First-principles data

PBEsol gives tetragonal C₂La (space group I4/mmm) (uniaxial strain ∥ [110]: -1%) an a-axis lattice constant of 3.878 Å, a unit cell dimension c of 6.532 Å, a D_calc of 5.509 g/cm³, a nearest-neighbor distance averaged over all atoms of 1.736 Å, a shortest La–X distance (X in the first shell) of 2.619 Å and a longest La bond length in the first coordination shell of 2.835 Å. In the lab, unstrained C2La (C11 type, tetragonal, I4/mmm) shows a density of 5.3 g/cm³. In the lab, unstrained C2La (α, tetragonal CaC2 type, I4/mmm) shows a = 3.935, c = 6.571 Å. r²SCAN gives ZrSiC2 (space group P3m1) an a-axis lattice constant of 3.379 Å, a unit cell dimension c of 5.408 Å, a D_calc of 4.451 g/cm³, a nearest-neighbor distance averaged over all atoms of 1.954 Å, a shortest Si–X distance (X in the first shell) of 1.852 Å and a longest Si bond length in the first coordination shell of 2.016 Å. PBEsol predicts that C₂HfNb (space group P4/mmm) has an a-axis lattice constant of 3.201 Å, a unit cell dimension c of 4.516 Å, a D_calc of 10.60 g/cm³ and a nearest-neighbor distance averaged over all atoms of 2.258 Å. PBEsol predicts that zinc-blende GaP (space group F-43m) (at 1 GPa) has an a-axis lattice constant of 5.415 Å, a D_calc of 4.213 g/cm³, a nearest-neighbor distance averaged over all atoms of 2.345 Å, a shortest Ga–X distance (X in the first shell) of 2.345 Å, a longest Ga bond length in the first coordination shell of 2.345 Å and a volume change of -1.127 %. When GaP (F-43m) at ambient pressure is measured, a = 5.45 Å (300 K). When GaP (zinc blende, F-43m) at ambient pressure is measured, the density is 4.1 g/cm³ (direct measurement).